Computed values

| compound | space group | system | theory | remark | result |
|---|---|---|---|---|---|
| YRhAl4Ge2 | R-3m | (11-20) slab, 8.2 Å thick | DFT (PBEsol) | - | N(E) within ~0.2 eV of EF 0.376 states/eV per atom |
| Au | Im-3m | (311) surface, 12.2 Å film | DFT (PBEsol) | - | N(E) within ~0.2 eV of EF 0.280 states/eV per atom |
| TiTa6W5 | Immm | (001) slab, 13.6 Å thick | HSE06 hybrid DFT | - | N(E) within ~0.2 eV of EF 0.713 states/eV per atom |
| YbPdBi | F-43m | - | HSE03 | - | N(E) within ~0.2 eV of EF 0.757 states/eV per atom; ⟨vF⟩ 4.360 10⁵ m/s |
| La3B4 | Immm | (100) surface, 4.8 Å film | HSE06 hybrid DFT | - | N(E) within ~0.2 eV of EF 0.377 states/eV per atom |
| CaRuNiGa2 | I-4m2 | - | r2SCAN meta-GGA | - | N(E) within ~0.2 eV of EF 0.291 states/eV per atom |
| CeRuSn | C2/m | (001) slab, 19.2 Å thick | r2SCAN+SOC | doubtful: the average over energy may be far from the value at the Fermi level itself, and can even change the other way | N(E) within ~0.2 eV of EF 0.975 states/eV per atom |
| Sr2P | R-3m | (10-11) surface, 11.2 Å film | optB88-vdW | - | N(E) within ~0.2 eV of EF 0.518 states/eV per atom |
| MgSc2Ir | - | (110) film, about 9 Å thick (on the ordered crystal's own axes) | optB86b-vdW | - | N(E) within ~0.2 eV of EF 0.782 states/eV per atom |
| Mg2Sc3Cu | P4/mmm | - | r2SCAN meta-GGA | - | N(E) within ~0.2 eV of EF 0.783 states/eV per atom |
| Rh2Au3Zn4 | P-3m1 | (10-10) slab, 11.1 Å thick | HSE06 hybrid DFT | - | N(E) within ~0.2 eV of EF 0.284 states/eV per atom |
| Ir5CuAl4 | P4/mmm | - | r2SCAN+rVV10 | - | N(E) within ~0.2 eV of EF 0.242 states/eV per atom |
| Pt2Au | P-3m1 | - | HSE06 hybrid DFT | - | N(E) within ~0.2 eV of EF 0.852 states/eV per atom; ⟨vF⟩ 5.591 10⁵ m/s |
| BaGa2Al4 | Cmmm | (100) surface, 9.0 Å film | MGGAC | doubtful | N(E) within ~0.2 eV of EF 0.372 states/eV per atom |
| L12 Pu3Ga | - | - | r2SCAN meta-GGA | not the ground state | N(E) within ~0.2 eV of EF 0.793 states/eV per atom; ⟨vF⟩ 2.701 10⁵ m/s; electron spin polarization in an energy window around EF 32.36 %; maximum local spin moment 5.399 Bohr magnetons |
| TaPd | P4/mmm | - | HSE06 hybrid DFT | - | N(E) within ~0.2 eV of EF 0.601 states/eV per atom; ⟨vF⟩ 6.273 10⁵ m/s |
| V5Mo4 | I4/mmm | - | r2SCAN meta-GGA | - | N(E) within ~0.2 eV of EF 0.912 states/eV per atom |
| Co2NiGa3 | P4/mmm | (110) surface, 5.9 Å film | r2SCAN meta-GGA | - | N(E) within ~0.2 eV of EF 0.805 states/eV per atom |
| MnAu3 | - | thin film exposing the (0001) face, approx. thickness 9 Å, Cu instead of the outermost Au | DFT (PBEsol) | doubtful | N(E) within ~0.2 eV of EF 0.446 states/eV per atom; electron spin polarization in an energy window around EF -10.06 % |
| RuRh2Ga3 | P4/mmm | (101) surface, 8.5 Å film | r2SCAN+D3(BJ) | - | N(E) within ~0.2 eV of EF 0.462 states/eV per atom |
| TaVSi | Pnma | (001) slab, 7.8 Å thick | DFT (PBEsol) | - | N(E) within ~0.2 eV of EF 0.659 states/eV per atom |
| Sc3BiTe2 | Immm | (001) slab, 18.6 Å thick | optB86b-vdW | - | N(E) within ~0.2 eV of EF 0.821 states/eV per atom |
| AgIn3 | P-6m2 | (11-20) surface, 4.8 Å film | r2SCAN meta-GGA | - | N(E) within ~0.2 eV of EF 0.464 states/eV per atom |
| Pd3AuZn4 | P4/mmm | (110) slab, 4.1 Å thick | DFT (PBEsol) | doubtful | N(E) within ~0.2 eV of EF 0.340 states/eV per atom |